Computed values

- Al3C (R-3m): DFT-r2SCAN volume 13.3 A^3/atom